Simulation summary

Crystal & Space group & System & Method & Remark & Result \\
\hline
Ni$_2$Te & P6$_3$/mmc, no. 194 & - & PBEsol & - & near-Fermi-level density of states (DOS, window half-width ≈ 0.2 eV) 0.824 states/eV per atom \\
LaHf$_2$Al$_4$ & I4/mmm, no. 139 & on the lattice of LaNb2Al4 & WC & - & near-Fermi-level density of states (DOS, window half-width ≈ 0.2 eV) 0.886 states/eV per atom \\
MgPt$_2$Ga & I4/mmm, no. 139 & - & TPSS & - & near-Fermi-level density of states (DOS, window half-width ≈ 0.2 eV) 0.214 states/eV per atom; Fermi velocity averaged over the Fermi surface 10.78 10⁵ m/s \\
Ta$_2$Ti$_4$CN$_2$ & C2, no. 5 & - & r2SCAN+SOC & - & near-Fermi-level density of states (DOS, window half-width ≈ 0.2 eV) 0.638 states/eV per atom \\
Si3C & R3m & at 7.5 GPa & r2SCAN & doubtful: the k-mesh, or the interpolation on it, may be too coarse & near-Fermi-level density of states (DOS, window half-width ≈ 0.2 eV) 0.194 states/eV per atom; Fermi velocity averaged over the Fermi surface 8.482 10⁵ m/s; unscreened plasma energy averaged over polarisation directions 5.388 eV; Drude plasma frequency for light polarized in the basal plane 5.628 eV; free-carrier plasma energy in the c direction 4.875 eV; direction-averaged ρλ 15.34 10⁻¹⁶ Ω m² \\
MoAlC & P4/nmm & - & WC & - & near-Fermi-level density of states (DOS, window half-width ≈ 0.2 eV) 0.487 states/eV per atom \\
In2Al2AsN3 & P3m1 & - & rev-vdW-DF2 & - & near-Fermi-level density of states (DOS, window half-width ≈ 0.2 eV) 0.171 states/eV per atom \\
WAg$_2$Cu & Pmmm, no. 47 & - & r2SCAN & - & near-Fermi-level density of states (DOS, window half-width ≈ 0.2 eV) 0.526 states/eV per atom; Fermi velocity averaged over the Fermi surface 4.538 10⁵ m/s; unscreened plasma energy averaged over polarisation directions 5.076 eV; direction-averaged ρλ 12.27 10⁻¹⁶ Ω m² \\
Lu$_3$AsS$_2$ & P$\bar{3}$m1, no. 164 & - & LDA+SOC & - & near-Fermi-level density of states (DOS, window half-width ≈ 0.2 eV) 0.359 states/eV per atom \\
RhCo$_2$Al$_4$ & R$\bar{3}$m, no. 166 & - & vdW-DF2 & - & near-Fermi-level density of states (DOS, window half-width ≈ 0.2 eV) 0.678 states/eV per atom \\
VGeSb & I4mm, no. 107 & - & LDA & - & near-Fermi-level density of states (DOS, window half-width ≈ 0.2 eV) 0.582 states/eV per atom; Fermi velocity averaged over the Fermi surface 3.588 10⁵ m/s \\
Ti$_2$Ru$_3$Al & Cmmm, no. 65 & - & PBEsol & - & near-Fermi-level density of states (DOS, window half-width ≈ 0.2 eV) 0.479 states/eV per atom; unscreened plasma energy averaged over polarisation directions 4.466 eV; direction-averaged ρλ 12.29 10⁻¹⁶ Ω m² \\